Relaxed structures from a DFT study of an O vacancy near the interface of amorphous SiO2 on β-Ga2O3(010)

They can include metastable forms and reference structures, such as a clean host or a free molecule. Learned potentials proposed many of the starting structures, and made any amorphous part.

A periodic cell (Ga64O175Si40, charge +2), relaxed in r2SCAN:
279
Lattice="12.2476 0 0 -2.7362 11.2917 0 0 0 24.9266" pbc="T T T"
O 1.235 3.081 0.181
O 8.758 5.125 0.321
O 9.946 2.736 0.448
Ga 9.8 6.735 0.44
Ga 6.752 5.122 0.525
Ga 0.233 4.547 0.572
O 7.644 10.499 0.557
Ga 4.127 0.888 0.662
O 6.115 1.341 0.808
O 5.284 4.178 0.754
O 4.605 7.043 0.778
O 8.422 8.07 0.767
O 3.991 9.617 0.794
O 1.122 6.117 0.886
O 2.226 0.654 1.004
O 0.402 8.804 0.976
Ga 5.583 10.376 0.994
Ga -2.153 11.206 1.034
Ga 2.882 6.43 1.2
O -1.508 6.816 2.038
O -0.716 4.146 2.163
Ga 0.399 7.469 2.207
Ga 2.931 9.561 2.236
O -2.228 9.79 2.22
O 0.004 1.198 2.308
O 3.79 2.137 2.348
Ga 4.474 3.845 2.277
O 6.949 5.923 2.274
O 1.787 10.952 2.339
Ga 7.104 1.554 2.382
Ga 1.883 1.819 2.41
O 7.842 3.247 2.361
Ga 9.76 3.415 2.377
Ga 5.667 7.222 2.392
O 6.346 8.946 2.37
O 8.374 0.211 2.505
O 3.175 5.153 2.488
O 2.426 7.74 2.489
Ga 8.278 9.077 2.49
Ga 0.287 4.329 3.719
Ga 7.254 4.596 3.739
O 9.258 4.832 3.738
Ga 9.889 6.579 3.698
Ga -1.069 9.962 3.727
Ga 4.305 0.702 3.847
Ga 11.24 0.904 3.784
O 10.02 2.269 3.823
O 1.549 3.004 3.816
O 0.879 6.08 3.841
O 0.047 8.524 3.794
O 3.983 9.657 3.844
O 2.283 0.431 3.876
O 6.125 1.325 3.907
O 5.431 4.017 3.869
O 4.731 6.954 3.924
O 8.615 7.898 3.875
Ga 5.805 10.237 3.941
O 7.839 10.447 3.887
Ga 2.878 6.343 3.986
O -0.036 1.115 5.345
Ga 1.791 1.735 5.302
O 7.77 3.215 5.343
Ga 9.732 3.455 5.334
O -0.689 4.064 5.263
O 7.044 5.734 5.334
O -1.443 6.747 5.302
Ga 0.376 7.383 5.34
O -2.027 9.732 5.334
Ga 7.153 1.466 5.413
O 3.783 1.999 5.368
Ga 4.417 3.768 5.393
O 3.161 5.12 5.436
Ga 5.796 7.072 5.424
O 2.37 7.641 5.424
O 6.369 8.858 5.402
Ga 8.382 9.117 5.395
Ga 3 9.409 5.363
O 1.74 10.744 5.371
O 8.362 0.085 5.465
O 9.972 2.205 6.81
O 1.566 2.911 6.793
Ga 0.337 4.265 6.762
Ga 7.254 4.512 6.833
O 9.253 4.739 6.818
Ga 9.798 6.515 6.832
O 2.307 0.381 6.896
Ga 4.283 0.633 6.857
Ga 11.213 0.873 6.862
O 6.103 1.214 6.909
O 5.409 3.941 6.947
O 0.916 6.014 6.89
Ga 2.933 6.293 6.938
O 8.61 7.912 6.87
O 0.144 8.493 6.934
O 3.969 9.568 6.937
Ga -1.035 9.895 6.888
Ga 5.833 10.131 6.917
O 7.871 10.406 6.92
O 4.798 6.877 6.96
Ga 1.781 1.716 8.234
O 7.765 3.1 8.329
Ga 9.759 3.346 8.304
O -0.652 3.944 8.275
O 8.327 0.033 8.442
O 0.007 0.987 8.392
Ga 7.087 1.381 8.445
O 3.765 2.037 8.426
O 3.174 5.099 8.437
O 7.133 5.695 8.378
O -1.464 6.64 8.403
Ga 0.361 7.224 8.405
O 6.356 8.839 8.437
Ga 8.388 9.098 8.373
Ga 5.865 7.024 8.48
O 2.33 7.606 8.459
Ga 2.945 9.379 8.462
O -1.984 9.626 8.462
O 1.721 10.757 8.451
Ga 4.487 3.815 8.568
Ga 4.213 0.793 9.844
O 10.139 2.119 9.843
O 1.489 2.734 9.8
Ga 0.293 4.106 9.803
O 9.36 4.584 9.754
O 8.575 7.833 9.805
Ga 7.389 4.384 9.86
O 0.932 5.826 9.891
Ga 2.971 6.304 9.917
Ga 9.751 6.409 9.919
Ga 5.767 10.118 9.875
O 2.35 0.159 10.043
Ga 11.303 0.755 9.963
O 6.038 1.225 9.969
O 4.818 6.924 9.979
O 3.869 9.622 10.035
Ga -1.026 9.7 10.037
O 7.88 10.354 9.954
O 5.538 4.133 10.064
O -0.136 8.11 10.195
O 7.877 3.132 11.23
Ga 1.824 1.63 11.265
Ga 9.75 3.237 11.294
O 3.52 5.095 11.329
O 2.384 7.49 11.348
Ga 8.157 8.823 11.321
O 8.175 0.136 11.448
O 3.673 1.849 11.409
O -0.592 3.835 11.421
Ga 5.344 5.795 11.354
O 7.256 5.752 11.385
Ga 7.018 1.577 11.51
Ga 0.645 6.916 11.464
O 6.291 9.153 11.517
O -2.21 9.582 11.533
O 0.126 0.834 11.638
Ga 3.004 9.165 11.646
O 9.873 6.146 11.734
O 1.382 10.019 12.032
Ga 3.542 3.519 12.119
O 1.719 3.205 12.512
Si 8.421 6.278 12.488
Si 5.537 10.199 12.554
Si -2.207 10.814 12.595
Si 0.351 4.125 12.769
O 0.569 5.715 12.823
O 8.166 7.818 12.837
O 9.848 2.376 12.899
O 5.981 1.527 12.966
O 4.125 9.61 12.984
O 5.09 6.328 13.109
O -0.696 11.171 13.101
Si 0.551 10.101 13.393
O 4.717 3.776 13.658
O 9.003 10.482 13.744
O 8.435 5.358 13.813
O 6.391 10.713 13.803
O -0.229 8.726 13.988
O -0.305 3.453 14.074
Si 5.807 2.534 14.166
Si 10.56 2.62 14.306
Si 4.618 5.39 14.283
O 7.145 3.253 14.632
Si 7.733 10.947 14.648
O 3.067 5.445 14.808
O 1.429 10.167 14.795
O 10.763 1.18 15.049
Si 8.317 4.298 15.014
O 9.676 3.518 15.308
O 5.077 1.807 15.38
Si 0.652 8.819 15.403
O 5.583 5.52 15.546
O 1.46 7.43 15.578
O 7.557 9.993 15.938
Si 2.318 6.149 16.056
O 7.962 5.014 16.421
O 7.052 7.455 16.547
O 5.01 9.065 16.524
Si 6.659 5.898 16.69
Si 6.668 8.989 16.79
O 0.058 9.198 16.848
O 3.069 1.504 16.949
Si 4.606 1.991 16.898
O 3.565 6.854 16.891
O 1.552 5.13 17.054
O 4.71 3.557 17.329
Si 4.08 8.207 17.455
O 5.523 1.135 17.926
O 6.032 5.614 18.166
O 0.772 1.784 18.257
Si 2.303 1.315 18.36
O 10.488 2.042 18.356
O 6.665 9.299 18.355
Si -0.153 9.521 18.434
O 7.936 1.93 18.485
O 8.743 10.875 18.517
Si 1.032 5.303 18.62
Si 5.23 4.293 18.692
O -0.572 5.288 18.702
O -0.482 11.051 18.722
Si 11.703 1.149 18.915
O 1.606 6.778 18.946
O -1.349 8.576 18.916
O 3.582 8.586 18.88
Si 6.472 1.685 19.133
Si 9.226 2.586 19.204
O 9.36 4.19 19.316
O 1.175 9.271 19.332
Si 7.731 9.938 19.387
O 3.094 2.196 19.458
O 6.044 3.201 19.56
O 4.01 4.725 19.648
O 1.545 4.255 19.738
Si 2.18 8.074 19.664
Si 10.533 5.162 19.857
O 9.812 6.558 20.128
O 8.51 8.73 20.075
Si 2.954 3.617 20.246
Si 9.992 8.138 20.175
O 6.405 0.662 20.368
O 11.655 1.159 20.549
O 6.925 10.774 20.489
O 9.227 2.05 20.73
Si 10.181 0.844 21.236
O 2.517 7.748 21.174
O -0.974 4.76 21.252
O -1.577 8.663 21.539
Si 5.738 0.328 21.819
O 4.223 0.87 21.815
O 3.204 3.319 21.807
O 3.192 10.038 22.096
Si 2.837 8.537 22.564
Si 11.142 4.192 22.75
O 10.103 0.655 22.781
Si 3.436 1.955 22.756
O 6.558 1.138 22.946
O -0.198 2.865 22.867
O 9.561 3.817 22.937
O 1.922 1.401 22.999
Si -1.92 8.73 23.11
O 4.105 7.718 23.202
O 8.797 9.333 23.341
O 1.536 8.383 23.501
O 10.299 7.27 23.751
O -0.851 9.692 23.84
Si 0.79 2.084 23.886
O 6.403 6.281 24.04
O -0.802 5.038 24.098
O 4.105 2.189 24.176
Si 5.311 7.431 24.218
O 7.508 3.119 24.347
O 6.225 8.822 24.304
Si 7.023 1.546 24.397
Si 9.009 3.717 24.426
O 1.536 10.754 24.448
O -0.137 0.865 24.531
Ga 10.217 0.961 24.523
Si 0.674 9.426 24.46
Si 7.81 9.111 24.574
O 8.349 0.642 24.783

A periodic cell (Ga64O175Si40, charge +1, net moment 1 μB), relaxed in r2SCAN:
279
Lattice="12.2476 0 0 -2.7362 11.2917 0 0 0 24.9266" pbc="T T T"
O 1.237 3.095 0.145
O 8.755 5.126 0.303
O 9.947 2.739 0.432
Ga 9.799 6.739 0.432
Ga 6.754 5.127 0.529
O 7.643 10.507 0.547
Ga 0.232 4.551 0.566
Ga 4.125 0.876 0.663
O 5.289 4.174 0.746
O 6.114 1.338 0.8
O 4.615 7.048 0.772
O 8.425 8.076 0.758
O 3.991 9.624 0.781
O 1.119 6.12 0.877
O 0.367 8.794 0.944
O 2.221 0.663 0.996
Ga 5.584 10.376 0.997
Ga -2.163 11.222 1.04
Ga 2.884 6.431 1.187
O -1.51 6.814 2.028
O -0.711 4.143 2.155
Ga 0.399 7.473 2.196
Ga 2.939 9.563 2.233
O -2.229 9.797 2.213
O 0.004 1.211 2.31
O 3.796 2.136 2.338
O 7.843 3.253 2.345
Ga 4.477 3.846 2.272
O 6.953 5.928 2.27
O 1.786 10.95 2.328
Ga 7.107 1.561 2.376
Ga 1.893 1.813 2.422
Ga 9.762 3.423 2.38
Ga 5.671 7.228 2.392
O 6.348 8.953 2.357
O 8.376 0.217 2.498
O 3.179 5.157 2.479
O 2.423 7.747 2.469
Ga 8.281 9.081 2.491
Ga 0.292 4.331 3.718
Ga 7.258 4.599 3.742
O 9.26 4.835 3.732
Ga 9.892 6.582 3.695
Ga -1.071 9.962 3.728
Ga 4.31 0.7 3.845
Ga 11.242 0.909 3.789
O 10.018 2.271 3.822
O 1.557 3.007 3.819
O 0.883 6.083 3.832
O 0.048 8.526 3.782
O 3.988 9.662 3.838
O 2.287 0.432 3.872
O 6.128 1.326 3.899
O 5.434 4.019 3.862
O 4.731 6.958 3.92
O 8.614 7.899 3.872
Ga 5.81 10.245 3.942
O 7.84 10.452 3.881
Ga 2.879 6.343 3.983
O -0.032 1.12 5.347
Ga 1.797 1.738 5.311
O 7.772 3.22 5.335
Ga 9.737 3.455 5.339
O -0.684 4.065 5.263
O 7.046 5.737 5.331
O -1.44 6.75 5.299
Ga 0.38 7.387 5.337
O -2.028 9.733 5.332
Ga 7.155 1.471 5.409
O 3.79 2.001 5.362
Ga 4.422 3.77 5.392
O 3.166 5.121 5.434
Ga 5.797 7.076 5.425
O 2.375 7.643 5.415
O 6.37 8.863 5.395
Ga 8.383 9.117 5.399
Ga 3.005 9.409 5.362
O 1.748 10.748 5.364
O 8.366 0.092 5.461
O 9.975 2.206 6.814
O 1.572 2.916 6.799
Ga 0.341 4.27 6.766
Ga 7.259 4.518 6.835
O 9.256 4.739 6.817
Ga 9.804 6.516 6.834
O 2.31 0.387 6.892
Ga 4.288 0.634 6.857
Ga 11.218 0.874 6.869
O 6.108 1.218 6.905
O 5.416 3.944 6.946
O 0.921 6.02 6.89
Ga 2.935 6.292 6.942
O 8.608 7.909 6.871
O 0.149 8.5 6.926
O 3.976 9.572 6.934
Ga -1.035 9.898 6.89
Ga 5.838 10.138 6.917
O 7.871 10.407 6.919
O 4.8 6.879 6.96
Ga 1.787 1.72 8.242
O 7.771 3.106 8.332
Ga 9.765 3.348 8.31
O -0.646 3.945 8.282
O 8.334 0.037 8.442
O 0.01 0.995 8.4
Ga 7.094 1.386 8.442
O 3.774 2.039 8.428
O 3.18 5.099 8.442
O 7.133 5.697 8.382
O -1.457 6.642 8.404
Ga 0.366 7.239 8.409
O 6.361 8.839 8.441
Ga 8.391 9.093 8.378
O 1.729 10.761 8.446
Ga 5.864 7.026 8.482
O 2.339 7.606 8.459
Ga 2.95 9.38 8.462
O -1.989 9.631 8.462
Ga 4.494 3.815 8.57
Ga 4.222 0.792 9.844
O 1.503 2.743 9.809
Ga 0.303 4.111 9.81
O 9.367 4.59 9.758
O 8.585 7.831 9.818
O 10.142 2.125 9.857
Ga 7.393 4.391 9.862
O 0.944 5.827 9.906
Ga 2.968 6.304 9.923
Ga 9.775 6.415 9.934
Ga 5.774 10.12 9.876
O 2.352 0.167 10.046
Ga 11.307 0.757 9.973
O 6.049 1.233 9.97
O 4.818 6.928 9.983
O 3.873 9.628 10.039
Ga -1.021 9.702 10.037
O 7.879 10.356 9.962
O 5.541 4.136 10.07
O -0.135 8.109 10.196
O 7.883 3.147 11.241
Ga 1.833 1.63 11.269
Ga 9.758 3.255 11.3
O 3.528 5.101 11.35
Ga 8.162 8.826 11.329
O 8.183 0.14 11.45
O 3.688 1.838 11.425
O -0.577 3.832 11.437
Ga 5.344 5.801 11.357
O 7.252 5.757 11.391
O 2.391 7.488 11.359
Ga 7.031 1.585 11.505
Ga 0.644 6.916 11.487
O 6.292 9.151 11.527
O -2.21 9.582 11.547
Ga 3.002 9.166 11.646
O 0.132 0.837 11.661
O 9.867 6.121 11.755
Ga 3.56 3.514 12.116
O 1.38 10.007 12.061
O 1.738 3.196 12.53
Si 8.413 6.275 12.495
Si 5.535 10.202 12.552
Si -2.205 10.813 12.609
Si 0.371 4.115 12.783
O 8.171 7.816 12.847
O 9.842 2.392 12.911
O 0.597 5.7 12.854
O 6.017 1.533 12.981
O 4.123 9.616 12.987
O 5.105 6.338 13.122
O -0.698 11.149 13.141
Si 0.552 10.087 13.421
O 4.745 3.781 13.67
O 8.406 5.354 13.823
O 9.001 10.485 13.763
O 6.383 10.72 13.807
O -0.207 8.708 14.042
O -0.288 3.433 14.086
Si 5.824 2.534 14.179
Si 10.564 2.624 14.314
Si 4.643 5.39 14.29
Si 7.724 10.951 14.649
O 7.153 3.241 14.696
O 3.094 5.444 14.828
O 1.44 10.178 14.822
Si 8.324 4.303 15.031
O 10.746 1.183 15.063
O 9.694 3.537 15.318
O 5.068 1.799 15.378
Si 0.688 8.826 15.439
O 5.606 5.525 15.558
O 1.54 7.461 15.633
O 7.535 9.994 15.94
Si 2.354 6.139 16.081
O 7.988 5.039 16.435
O 4.976 9.051 16.496
O 7.04 7.467 16.597
Si 6.671 5.9 16.709
Si 6.631 9.002 16.788
O 3.053 1.504 16.946
Si 4.593 1.982 16.891
O 0.096 9.194 16.887
O 3.609 6.795 16.952
O 1.557 5.124 17.059
O 4.706 3.547 17.33
Si 4.048 8.205 17.442
O 5.498 1.119 17.926
O 0.751 1.78 18.244
O 6.054 5.586 18.183
O 10.463 2.014 18.336
O 6.594 9.355 18.346
Si 2.285 1.317 18.354
O 7.912 1.919 18.469
Si -0.179 9.52 18.459
O 8.729 10.858 18.523
Si 1.024 5.304 18.618
Si 5.228 4.279 18.694
O -0.58 5.269 18.685
O -0.502 11.056 18.726
O 3.505 8.636 18.837
Si 11.686 1.137 18.905
O 1.573 6.789 18.941
O -1.402 8.584 18.888
Si 6.454 1.666 19.129
Si 9.207 2.567 19.187
O 9.352 4.168 19.297
O 1.105 9.262 19.416
Si 7.696 9.931 19.38
O 3.07 2.2 19.453
O 6.024 3.178 19.568
O 4.006 4.721 19.642
O 1.54 4.267 19.746
Si 2.148 8.081 19.671
Si 10.522 5.145 19.839
O 8.448 8.681 20.02
O 9.79 6.539 20.088
Si 9.943 8.12 20.141
Si 2.948 3.619 20.246
O 6.4 0.641 20.36
O 11.641 1.166 20.537
O 6.927 10.76 20.509
O 9.206 2.033 20.713
Si 10.174 0.845 21.236
O -0.986 4.759 21.235
O 2.546 7.732 21.16
O -1.634 8.651 21.503
Si 5.732 0.317 21.817
O 4.22 0.865 21.802
O 3.207 3.315 21.803
O 3.19 10.026 22.084
Si 2.85 8.523 22.557
Si 11.14 4.192 22.738
O 10.101 0.675 22.779
Si 3.433 1.946 22.751
O -0.202 2.862 22.84
O 6.554 1.127 22.938
O 9.558 3.821 22.924
O 1.915 1.399 22.98
Si -1.932 8.724 23.085
O 4.12 7.713 23.19
O 8.795 9.344 23.332
O 1.548 8.369 23.488
O 10.281 7.266 23.73
O -0.833 9.678 23.771
Si 0.785 2.088 23.869
O 6.408 6.275 24.03
O -0.792 5.042 24.076
O 4.105 2.176 24.167
Si 5.322 7.429 24.216
O 7.508 3.11 24.326
O 6.232 8.822 24.288
Si 7.023 1.54 24.39
Si 9.004 3.716 24.415
Si 0.67 9.415 24.436
O 1.529 10.746 24.434
O -0.138 0.872 24.523
Ga 10.215 0.967 24.526
Si 7.812 9.118 24.57
O 8.347 0.636 24.772

A periodic cell (Ga64O175Si40, charge +2), relaxed in r2SCAN:
279
Lattice="12.2476 0 0 -2.7362 11.2917 0 0 0 24.9266" pbc="T T T"
O 1.255 3.187 0.13
O 8.68 5.116 0.323
O 9.9 2.718 0.454
Ga 6.716 5.219 0.541
Ga 9.802 6.674 0.452
O 7.864 10.53 0.552
Ga 4.085 0.961 0.691
Ga 0.218 4.571 0.654
O 6.112 1.321 0.806
O 5.293 4.209 0.751
O 4.579 7.078 0.802
O 8.434 8.049 0.764
O 3.876 9.607 0.77
O 1.093 6.16 0.883
O 2.17 0.69 0.996
Ga 5.478 10.332 0.993
Ga -2.225 11.233 0.984
O 0.577 8.866 1.067
Ga 2.857 6.449 1.223
O -1.515 6.813 2.05
O -0.742 4.128 2.207
Ga 0.381 7.468 2.242
Ga 2.815 9.553 2.22
O -2.222 9.808 2.206
O -0.039 1.208 2.299
O 3.757 2.165 2.33
Ga 4.457 3.864 2.266
O 6.92 5.953 2.301
O 6.32 8.974 2.322
Ga 7.073 1.554 2.392
Ga 1.848 1.792 2.447
O 7.811 3.244 2.373
Ga 9.726 3.401 2.399
Ga 5.641 7.251 2.429
O 1.754 11.004 2.352
O 8.337 0.199 2.473
O 3.142 5.151 2.484
O 2.411 7.718 2.544
Ga 8.281 9.102 2.47
O 9.224 4.832 3.742
Ga 9.855 6.58 3.706
Ga -1.093 9.962 3.712
Ga 11.211 0.9 3.782
O 9.98 2.257 3.841
O 1.519 2.991 3.843
Ga 0.254 4.312 3.769
Ga 7.222 4.592 3.755
O 8.578 7.899 3.846
O 0.022 8.521 3.813
O 3.935 9.66 3.808
O 2.254 0.432 3.886
Ga 4.278 0.706 3.885
O 6.093 1.334 3.913
O 5.395 4.021 3.87
O 0.839 6.066 3.851
O 4.698 6.95 3.941
Ga 5.763 10.239 3.922
O 7.804 10.446 3.865
Ga 2.844 6.335 4.004
O -0.073 1.106 5.347
Ga 1.756 1.724 5.334
O -0.729 4.049 5.302
O -1.486 6.737 5.311
Ga 2.962 9.397 5.334
O -2.072 9.723 5.303
O 8.326 0.086 5.439
Ga 7.115 1.462 5.422
O 3.749 1.994 5.377
O 7.73 3.21 5.353
Ga 9.693 3.443 5.357
Ga 4.38 3.763 5.399
O 3.116 5.107 5.442
O 7.005 5.72 5.351
Ga 5.763 7.063 5.44
Ga 0.338 7.365 5.365
O 2.329 7.632 5.431
O 6.327 8.851 5.366
Ga 8.341 9.107 5.373
O 1.707 10.739 5.384
O 9.932 2.192 6.823
O 1.526 2.892 6.826
Ga 0.297 4.248 6.807
O 9.206 4.722 6.836
Ga 9.756 6.498 6.844
O 8.548 7.88 6.837
O 2.262 0.365 6.893
Ga 4.239 0.616 6.896
Ga 11.171 0.856 6.861
O 6.059 1.197 6.908
Ga 7.204 4.495 6.855
O 0.861 6.005 6.904
O 0.089 8.482 6.933
O 3.941 9.56 6.898
Ga -1.085 9.881 6.853
Ga 5.796 10.129 6.886
O 7.821 10.391 6.885
O 5.354 3.923 6.965
Ga 2.88 6.274 6.956
O 4.75 6.855 6.957
Ga 1.748 1.688 8.271
O 7.712 3.082 8.34
Ga 9.717 3.327 8.32
O -0.7 3.942 8.315
Ga 8.316 9.055 8.339
O 8.307 0.04 8.401
O -0.046 0.986 8.395
Ga 7.038 1.359 8.444
O 3.101 5.069 8.449
O 7.071 5.668 8.405
O -1.53 6.628 8.426
Ga 0.305 7.239 8.444
O 2.3 7.587 8.432
O 6.317 8.81 8.396
Ga 2.918 9.348 8.417
O -2.09 9.619 8.391
O 3.727 1.978 8.462
Ga 5.802 7.001 8.48
O 1.682 10.713 8.46
Ga 4.408 3.772 8.58
O 1.434 2.755 9.81
Ga 0.26 4.159 9.837
O 9.296 4.555 9.772
O 8.501 7.78 9.788
Ga 5.776 10.122 9.828
Ga 4.172 0.667 9.925
Ga 11.232 0.735 9.945
O 10.062 2.093 9.855
Ga 7.324 4.346 9.874
Ga 2.85 6.297 9.928
Ga 9.692 6.37 9.944
O 3.915 9.606 9.941
Ga -1.132 9.685 9.948
O 7.804 10.336 9.904
O 2.235 0.155 9.989
O 5.994 1.186 9.964
O 0.852 5.886 9.95
O 4.739 6.901 9.958
O 5.468 4.104 10.079
O -0.126 8.195 10.091
Ga 1.736 1.609 11.243
O 7.821 3.106 11.249
Ga 9.702 3.223 11.302
O 3.425 5.07 11.311
Ga 5.252 5.763 11.31
O 2.36 7.532 11.327
Ga 8.083 8.752 11.302
O 8.159 0.119 11.443
O 3.589 1.806 11.404
O -0.644 3.797 11.437
O 9.89 9.545 11.445
Ga 6.975 1.537 11.49
O 7.164 5.696 11.453
O 6.246 9.121 11.49
Ga 3.067 9.174 11.531
O 0.044 0.797 11.635
Ga 0.574 7.104 11.647
O 9.772 6.075 11.774
O 1.587 10.34 11.756
Ga 3.455 3.484 12.058
O 1.663 3.131 12.538
Si 8.332 6.239 12.535
Si 5.521 10.173 12.534
Si -2.276 10.744 12.531
Si 0.314 4.092 12.775
O 0.597 5.651 12.814
O 5.885 1.499 12.915
O 9.774 2.38 12.926
O 8.094 7.788 12.854
O 0.016 8.418 12.858
Si 0.545 9.918 12.914
O -0.718 10.994 12.936
O 4.917 6.395 13.029
O 4.1 9.598 12.961
O 4.686 3.814 13.591
O 9.026 10.447 13.775
O 6.4 10.66 13.778
O 8.345 5.389 13.935
Si 5.741 2.543 14.075
O -0.352 3.425 14.091
Si 4.516 5.425 14.189
Si 10.523 2.586 14.316
O 7.122 3.182 14.526
O 1.175 9.965 14.486
Si 7.722 10.898 14.646
O 3.001 5.387 14.822
O 10.721 1.14 15.049
Si 8.259 4.2 15.017
O 5.01 1.884 15.334
O 9.633 3.474 15.343
O 5.553 5.672 15.401
O 1.337 7.352 15.495
Si 0.99 8.877 15.599
O 7.52 9.954 15.943
Si 2.245 6.078 16.069
O 7.487 7.339 16.377
O 7.741 4.759 16.485
Si 6.702 5.954 16.46
Si 6.925 8.791 16.844
Si 4.65 2.125 16.863
O 3.388 6.82 16.915
O 5.304 8.505 16.867
O 3.166 1.533 17.032
O 0.531 9.423 16.987
O 1.416 5.127 17.082
O 4.67 3.732 17.241
Si 4.574 7.403 17.774
O 5.686 1.391 17.861
O 5.714 6.013 17.942
O 8.666 11.149 18.317
O 0.965 1.764 18.41
O 7.225 8.986 18.399
Si 2.503 1.358 18.494
O 10.698 2.41 18.524
O 8.095 2.093 18.578
Si 5.149 4.458 18.606
Si 0.387 9.626 18.634
Si 0.988 5.339 18.676
O -0.605 5.35 18.812
Si 11.786 1.301 18.957
O 1.597 6.79 19.016
O -0.04 11.125 18.96
Si 6.582 1.923 19.111
O -0.76 8.627 19.114
O 4.05 7.866 19.195
Si 9.348 2.766 19.347
O 1.838 9.315 19.259
Si 7.974 10.069 19.319
O 6.176 3.514 19.38
O 3.291 2.361 19.481
O 9.317 4.368 19.555
O 4.001 4.888 19.63
Si 2.495 7.904 19.736
O 1.549 4.276 19.769
Si 10.508 5.378 19.979
O 9.852 6.842 20.047
O 9.107 9.311 20.134
Si 2.99 3.74 20.29
Si -1.885 8.349 20.251
O 6.374 0.939 20.361
O 6.968 10.789 20.354
O 11.723 1.095 20.576
O 9.35 2.086 20.81
Si 10.229 0.791 21.234
O 2.493 7.665 21.299
O -1.03 5.071 21.409
O -1.272 8.648 21.702
Si 5.705 0.411 21.771
O 4.202 0.979 21.805
O 3.267 3.46 21.839
O 3.094 10.09 21.936
Si 2.8 8.624 22.579
O 10.116 0.52 22.766
Si 3.44 2.058 22.775
O -0.198 3.026 22.822
Si 11.084 4.317 22.83
O 1.906 1.54 22.94
O 6.552 1.076 22.957
O 9.523 3.859 22.951
O 4.116 7.909 23.246
Si -1.863 8.72 23.201
O 8.813 9.256 23.3
O 1.5 8.494 23.515
Si 0.773 2.21 23.846
O 10.345 7.249 23.794
O 6.38 6.403 24.059
O -0.915 9.715 24.054
O 4.094 2.263 24.196
O 7.495 3.057 24.311
O -0.945 5.035 24.27
Si 5.289 7.55 24.273
Si 7.029 1.495 24.402
Si 8.963 3.702 24.441
O 6.235 8.939 24.413
O 1.492 10.856 24.437
Ga 10.219 0.95 24.504
O -0.141 0.998 24.483
Si 0.678 9.505 24.535
Si 7.868 9.127 24.589
O 8.359 0.57 24.766
